Simulation summary

HSEsol gives monoclinic Au₂BiSbSe₄ [Cc] a theoretical minimum vertical band gap of 1.686 eV.
DFT (PBE) predicts that cubic ordered InSb₀.₂₅P₀.₇₅ [P4̄3m] has a Hill-averaged shear modulus GH of 26.34 GPa, an aggregate Young's modulus Y (VRH) of 67.54 GPa, a C11 of 75.43 GPa, a C12 of 39.81 GPa, a C44 of 34.23 GPa and a Poisson's ratio from the Hill-averaged bulk and shear moduli of 0.282.
r2SCAN meta-GGA predicts that monoclinic bismuth vanadium niobium oxide Bi₃VNbO₉ [P2₁] has a largest atomic spin magnetic moment of 0.990 μB.
r2SCAN meta-GGA predicts that trigonal Ba₃Si₆N₂O₁₂ [P3̄] (+1% uniaxial strain parallel to [11̄00]) has an E_strain of 0.492 meV atom⁻¹ and a tension-positive uniaxial stress of 1.364 GPa.
revPBE predicts that α-quartz SiO2 [P3221] has a frequency of the lowest Γ-point optical mode (negative values denote imaginary frequencies) of 109.2 1/cm.
r2SCAN meta-GGA gives L12-ordered Au₃Ag (remark: doubtful) an average electron speed at the Fermi level of 10.74 10⁵ m/s.
DFT (PBEsol) gives rhombohedral Cs₄HfGeCl₁₂ [R3̄m] a Hill-averaged shear modulus GH of 6.00 GPa, an aggregate Young's modulus Y (VRH) of 15.27 GPa, a C11 of 19.93 GPa, a C12 of 7.23 GPa and a C13 of 6.40 GPa.
r2SCAN meta-GGA gives hcp V (remark: doubtful) an average electron speed at the Fermi level of 3.132 10⁵ m/s.
DFT (PBEsol) predicts that cubic barium platinum cadmium carbide Ba₂PtCdC₆ [Fm3̄m] has a calculated density of 6.728 g cm⁻³, an average nearest-neighbor distance ⟨dNN⟩ of 2.262 Å, a cell parameter a of 8.644 Å and an average distance from the Pt site to its 6 nearest neighbors of 2.030 Å.
MACE-MPA-0 (machine-learned potential) gives VZrC2 [P4/mmm] (remark: without LO-TO splitting) a highest Γ-point phonon frequency of 655 1/cm.
PBEsol+D3 gives trigonal ordered CdSe₀.₅Te₀.₅ [P3m1] (remark: doubtful: it includes the strain energy of another functional's geometry) a relative total energy (R3̄m phase taken as zero) of -47.16 meV atom⁻¹.
Experimentally, Si3N4 (amorphous) has an electron mass of 0.5 m_e (film, approximate value). DFT (PBEsol) predicts that alpha-Si₃N₄ has a CBM effective mass of 0.69 m_0.
DFT (PBE) gives Al7P3As4 [C2] (-2% biaxial strain in the (001) plane) a directionally averaged hole effective mass (harmonic mean) of 0.291 m_0, an E_strain of 7.928 meV atom⁻¹ and a half-trace of the in-plane stress tensor (compression negative) of -2.852 GPa.
r2SCAN meta-GGA predicts that YSc2In3N6 [I4mm] has a mean atomic volume of 12.6 A^3/atom.
mBJ gives LaLuAl2O6 [Pm] (remark: doubtful) a directionally averaged hole effective mass (harmonic mean) of 2.012 m_0.
SevenNet-l3i5 (machine-learned potential) gives trigonal Cr₃NiBi₄ intermetallic [P3̄m1] a ΔEf of 0.27 eV atom⁻¹.